First-principles data

Formula  Case  Theory  Average bond length for the stretching mode [angstrom]
Q³ α-cristobalite SiO₂(101) surface (4.9 SiOH nm⁻²)  band of the symmetric N-C stretch of CH3 bonded to N (one mode per cell) at the reacting site before the step O-Hf(C5H5)(NMe2)(OH)* + H2O → O-Hf(C5H5)(OH)2* + HNMe2 (earlier: HfCp(NMe2)3 binds at O-H and loses NMe2 as HNMe2, then H2O replaces the grafted group's NMe2 with OH, releasing HNMe2), A_cell = 1.6 nm²  PBEsol  1.455